compound & space group & method & result \\
\hline
CoAl$_2$O$_4$ spinel & - & r2SCAN+U & net magnetic moment μ 0.00 μB per atom \\
orthorhombic Mn$_3$Al$_4$ & Immm, orthorhombic & DFT-r2SCAN & formation energy per atom -0.18 eV per atom \\